Calculated properties

1. CdSnO3 (space group P21/m), (010) surface, 9.8 Å film: MACE-MPA-0 (machine-learned potential) γ_surf 0.97 J m⁻²
2. nickel metavanadate (space group No. 38), (010) slab, t_film = 10.7 Å: SevenNet-0 (machine-learned potential) γ_surf 0.53 J m⁻²
3. Ba4AsBr5 (space group No. 71), (100) slab, t_film = 9.7 Å: MACE-MPA-0+D3(BJ) (machine-learned potential) γ_surf 0.48 J m⁻²
4. BaZn2 (space group Imma), (110) surface, 4.2 Å film: HSE06 (remark: doubtful: it includes the strain energy of another functional's geometry) γ_surf 0.48 J m⁻²